| Formula | Space group | Case | Theory | Remark | Result |
|---|---|---|---|---|---|
| NiAgAl3 | R3m, rhombohedral | (11-20)-oriented surface, 5.7 Å thick film | BEEF-vdW | - | work function φ 4.5 eV |
| InGa2AlSe6 | C2/c | (001) surface, 13.0 Å film | mBEEF | - | VBM depth below vacuum 6.4 eV |
| Cd3SnSe4 | I-42m, tetragonal | (100)-oriented surface, 12.5 Å thick film | r²SCAN | - | surface formation energy 0.5 J/m² |
| MgMn2O4 | Fddd, orthorhombic | - | GGA-PBEsol | - | maximum site-projected spin moment 3.211 μ_B |
| Co8NiPt2 | Cm | - | EAM (force field) | - | B_0 188 GPa |
| Hf4GaC3 | P63/mmc | Si substituting for C (site 2 of 2), 1 in 18 | r²SCAN | - | energy of substitution 3.2 eV |
| Co3Si | P63/mmc, hexagonal | substitutional Mg on the Si site, 1 in every 6 substituted | SevenNet-l3i5 (machine-learned potential) | - | energy of substitution 2.1 eV |
| Al5Ga3P4As4 | Cm | - | GFN1-xTB (tight binding) | - | transverse elastic wave velocity in the polycrystal 2.619 km s⁻¹; Debye characteristic temperature from elastic data 304.1 K |
| Zr4CoPt | P4/mcc, tetragonal | (110)-oriented surface, 9.1 Å thick film | r²SCAN | - | surface formation energy 1.7 J/m² |
| Ta2N | P-31m | Na substituting for Ta, 1 in 18 | mBEEF | doubtful: it includes the strain energy of another functional's geometry | energy of substitution 2.1 eV |
| Sc2ZrPd | P4/mmm | (110) surface, 11.6 Å film | GGA-PBEsol | - | work function φ 3.6 eV |
| Sc7InN8 | P4/mmm, tetragonal | - | LDA | doubtful: it includes the strain energy of another functional's geometry | formation energy -2.0 eV atom⁻¹ |
| Pt8Te7Se | R3m, rhombohedral | - | rev-vdW-DF2 | - | V/N 23 Å3/atom |
| YInAl4N6 | Cm, monoclinic | substitutional Ge on the Al site (site 1 of 2), 1 in every 12 substituted | HSE | - | energy of substitution 4.2 eV |
| MnCoFe6Pd2Ni2 | Pm, monoclinic | - | GGA-PBEsol | doubtful | magnetic moment per atom 1.3 μ_B/atom |
| HfCoSi3 | Cmmm, orthorhombic | - | GGA-PBEsol | without LO-TO splitting | highest Γ-point phonon frequency 531 cm-1 |